Within r²SCAN+rVV10, a surface Co atom (bonded to 9 Co, and to Cl of the adsorbate; level with the adsorbate-free surface's top heavy atom; one of 9 alike) beside the adsorbed product of the step MoCl3* → MoCl2* + Cl* (earlier: MoCl5 dissociates at its bond to Cl, then the fragment gives Cl to the face) on adsorbate-free Co(0001) (coverage 1.19 per nm²) (remark: the product may have lower forms) is found to have a shortest bond length Co-Co of 2.40 Å, a longest bond length Co-Co of 2.52 Å and a bond length Co-Cl (to the adsorbate) of 2.34 Å.